Task: estimate the GGA-PBEsol result for a substitutional Cu impurity at the Ni site (site 2 of 2) in monoclinic Ni$_3$GeS$_2$Se$_2$ in C2, No. 5 (1 of 12 replaced).
Answer: density of states within about 0.4 eV of the Fermi level 0.726 states/eV per atom

Q: What does v2-sregTM give for orthorhombic Sr$_2$Ga$_3$ in Cmcm, No. 63?
A: The density of states within about 0.4 eV of the Fermi level is 0.583 states/eV per atom.

Task: estimate the r2SCAN+D3(BJ) result for a neutral S vacancy (site 2 of 6) in TaW2S6 in Cm (27-atom cell).
Answer: density of states within about 0.4 eV of the Fermi level 0.301 states/eV per atom

Task: estimate the r²SCAN result for tetragonal Pt$_2$Co$_2$SiGe in P4mm, No. 99.
Answer: density of states within about 0.4 eV of the Fermi level 0.553 states/eV per atom, spin polarisation near the Fermi level -67.24 % and largest spin moment on one atom 1.011 μB

Task: estimate the vdW-DF3-opt1 result for trigonal Pt$_9$Li$_2$Ag in P-3m1, No. 164.
Answer: density of states within about 0.4 eV of the Fermi level 0.695 states/eV per atom and energy of mixing from Pt3Ag and Pt3Li in the Pm-3m structure 10.99 meV/atom

Q: What does r2SCAN-L give for a neutral Ta vacancy (next to 8 Ta) in Ti2Ta5Nb in I4/mmm (32-atom cell)?
A: The density of states within about 0.4 eV of the Fermi level is 1.433 states/eV per atom.

Q: What does r²SCAN give for rhombohedral Mn$_4$Si$_3$Ge in R3, No. 146?
A: The density of states within about 0.4 eV of the Fermi level is 0.377 states/eV per atom, the spin polarisation near the Fermi level is -31.93 % and the largest spin moment on one atom is 2.335 μB.

Task: estimate the optB88-vdW result for a neutral Sr vacancy in SrCu2Al3 in Cmcm (24-atom cell).
Answer: density of states within about 0.4 eV of the Fermi level 0.316 states/eV per atom

Task: estimate the GGA-PBEsol result for a substitutional Ba impurity at the La site in hexagonal LaPdP in P6$_3$/mmc, No. 194 (1 of 8 replaced) (remark: doubtful).
Answer: density of states within about 0.4 eV of the Fermi level 0.238 states/eV per atom

Q: What does GGA-PBEsol give for Zr substituting for Ti (site 2 of 3) in HfTi6SiC4 in P-6m2 (1 in 24)?
A: The density of states within about 0.4 eV of the Fermi level is 0.449 states/eV per atom.

Task: estimate the LDA result for a substitutional Ga impurity at the Si site in hexagonal Zr$_5$Sn$_3$Si in P6$_3$/mcm, No. 193 (1 of 4 replaced).
Answer: density of states within about 0.4 eV of the Fermi level 0.618 states/eV per atom

Task: estimate the r²SCAN result for cubic K$_2$NbRuO$_6$ in Fm-3m, No. 225.
Answer: density of states within about 0.4 eV of the Fermi level 0.498 states/eV per atom

Task: estimate the SOGGA result for tetragonal Zr$_2$Pt$_3$NiSi$_4$ in P-4m2, No. 115.
Answer: density of states within about 0.4 eV of the Fermi level 0.403 states/eV per atom

Q: What does r2SCAN+SOC give for a substitutional Sn impurity at the Ge site (6-fold site) in trigonal Ta$_{10}$Ge$_7$ in P-31m, No. 162 (1 of 14 replaced)?
A: The density of states within about 0.4 eV of the Fermi level is 0.450 states/eV per atom.

Task: estimate the r2SCAN+SOC result for a neutral H interstitial defect in hexagonal YAg$_6$Al$_4$ in P-6m2, No. 187 (33-site supercell).
Answer: density of states within about 0.4 eV of the Fermi level 0.286 states/eV per atom

Q: What does r²SCAN give for Ba2NiPd3P8 in P-4m2?
A: The density of states within about 0.4 eV of the Fermi level is 0.304 states/eV per atom and the energy of mixing from BaPd2P4 and BaNi2P4 in the I4/mmm structure is 8.597 meV/atom.